First-principles data

the reaction BHF* → BH* + F* on Ir(211)
functional: rev-vdW-DF2
B-F distance in the transition state (breaking bond): 2.09 Å
magnitude of the transition state's imaginary frequency (rigid slab): 276 cm-1
net Bader charge on the adsorbate in the transition state: -0.15 e
zero-point correction to the forward barrier: -0.02 eV